[r2SCAN] amorphous InGaZnO4, O atom (bonded to 2 In, 1 Ga and 1 Zn at 1.89 to 2.20 Å), pristine, quenched model 4 (remark: such values missed their lab check; a learned potential made the glass): nuclear quadrupole coupling constant C_Q of ¹⁷O = 2.26 MHz, η (EFG) = 0.40